DFT results

1. D019 MgCd3, (0001) slab, 5.0 Å thin film: DFT (LDA) electron work function 4.29 eV
2. SiO2 [I-4], (110) surface, 6.3 Å film: DFT (r2SCAN) (remark: doubtful: it includes the strain energy of another functional's geometry) surface energy σ 1.80 J/m2 [expt.: SiO2 (amorphous): mean surface energy 0.259 J/m² (296 K, surface enthalpy, dried precipitated silica gel, heat of solution calorimetry)]
3. Mo4SSe7 [Pm], neutral S-on-Se antisite defect (S_Se) (site 4 of 7), 24-atom simulation cell, with respect to the elemental phases: r²SCAN+D3(BJ) defect formation energy -0.44 eV
4. Sn3Ge5 [P3m1]: DFT (PBE) a 4.307 Å, cell parameter along the c axis 14.14 Å
5. 3R-molybdenum(IV) selenide: DFT (LDA) cell volume per atom 19.3 Å3/atom
6. GaAlPSb [R3m], under -2.25% of biaxial strain in the (0001) plane (on the ordered crystal's own axes): AM05 DOS near EF (about ±0.4 eV) 0.059 states/eV per atom
7. Al2B3N5 [Cm], C on the N site (C_N) (site 3 of 5), doped with 6.67% carbon: DFT (PBEsol) theoretical largest gap near EF 2.135 eV, theoretical HOMO-LUMO gap 0.000 eV
8. In2Ga3P3As2 [Cm], neutral In-on-Ga antisite defect (In_Ga) (next to 1 As and 3 P), 30-atom simulation cell, with respect to the elemental phases: revPBE (remark: doubtful: it includes the strain energy of another functional's geometry) defect formation energy 0.37 eV